{"formula": "gaseous MoCl2(NH2)⁺", "case": "triplet, cation of: amidodichloromolybdenum", "xc": "ωB97X-D3(BJ)", "zero-point energy [eV]": 0.765, "lowest harmonic wavenumber [cm-1]": 40, "highest harmonic wavenumber [cm-1]": 3560}
{"formula": "gaseous In(MeCp)Me2⁻", "case": "doublet, rearranged, anion of: dimethyl(methylcyclopentadienyl)indium", "xc": "ωB97X-D3(BJ)", "zero-point energy [eV]": 4.882}
{"formula": "gaseous GaH3(CO)⁺", "case": "doublet, cation of: carbonyltrihydridogallium", "xc": "ωB97X-D3(BJ)", "zero-point energy [eV]": 0.675, "lowest harmonic wavenumber [cm-1]": 199, "highest harmonic wavenumber [cm-1]": 2369}
{"formula": "gaseous CoCl2(tmeda)", "case": "name: dichloro(tetramethylethylenediamine)cobalt", "xc": "ωB97X-D3(BJ)", "zero-point energy [eV]": 6.292}
{"formula": "gaseous AlCl2(NC4H8)⁺", "case": "doublet, cation of: dichloro(pyrrolidino)aluminium", "xc": "ωB97X-D3(BJ)", "zero-point energy [eV]": 3.325}
{"formula": "gaseous LaI2(OH)⁺", "case": "doublet, rearranged, cation of: hydroxodiiodolanthanum", "xc": "ωB97X-D3(BJ)", "zero-point energy [eV]": 0.375, "lowest harmonic wavenumber [cm-1]": 62, "highest harmonic wavenumber [cm-1]": 3916}
{"formula": "gaseous IrF(NH2)⁻", "case": "triplet, anion of: amidofluoroiridium", "xc": "ωB97X-D3(BJ)", "zero-point energy [eV]": 0.692, "lowest harmonic wavenumber [cm-1]": 131, "highest harmonic wavenumber [cm-1]": 3586}
{"formula": "gaseous MoOClI⁺", "case": "doublet, cation of: chloroiodooxomolybdenum", "xc": "ωB97X-D3(BJ)", "zero-point energy [eV]": 0.150}
{"formula": "gaseous Al(O2CH)⁻", "case": "doublet, rearranged, anion of: (formato)aluminium", "xc": "ωB97X-D3(BJ)", "remark": "the ion is at best metastable", "zero-point energy [eV]": 0.617, "lowest harmonic wavenumber [cm-1]": 96, "highest harmonic wavenumber [cm-1]": 2926}
{"formula": "gaseous Ir(EtCp)", "case": "name: (ethylcyclopentadienyl)iridium", "xc": "ωB97X-D3(BJ)", "zero-point energy [eV]": 3.808}
{"formula": "gaseous ZnH(iPr)", "case": "name: hydrido(isopropyl)zinc", "xc": "ωB97X-D3(BJ)", "zero-point energy [eV]": 2.706}
{"formula": "gaseous HfCl(OMe)3", "case": "name: chlorotrimethoxohafnium", "xc": "ωB97X-D3(BJ)", "zero-point energy [eV]": 3.430}
{"formula": "gaseous Si(vinyl)⁻", "case": "triplet, anion of: vinylsilicon", "xc": "ωB97X-D3(BJ)", "zero-point energy [eV]": 1.096, "lowest harmonic wavenumber [cm-1]": 287, "highest harmonic wavenumber [cm-1]": 3166}
{"formula": "gaseous BCl2(dmae)⁺", "case": "doublet, cation of: dichloro(2-dimethylaminoethoxy)borane", "xc": "ωB97X-D3(BJ)", "zero-point energy [eV]": 4.214}
{"formula": "gaseous iBu⁻", "case": "singlet, anion of: isobutyl radical", "xc": "ωB97X-D3(BJ)", "zero-point energy [eV]": 3.145}
{"formula": "gaseous Ru(C2H4)(CO)3⁻", "case": "doublet, anion of: tricarbonyl(ethylene)ruthenium", "xc": "ωB97X-D3(BJ)", "zero-point energy [eV]": 2.099}